Computed values

La3Sn4 (space group Cmcm) by r²SCAN => bulk modulus B 57 GPa
Fe7PtN2 (space group Fm-3m) by r²SCAN => bulk modulus B 210 GPa